Q: What does HSE06 give for Pd10InHgSe2 (space group I4/mmm, #139)?
A: The density of states within about 0.4 eV of the Fermi level is 0.231 states/eV per atom.

Q: What does SOGGA give for Sr2AgO2Br (space group R-3m, #166)?
A: The volume is 23 Å³/atom.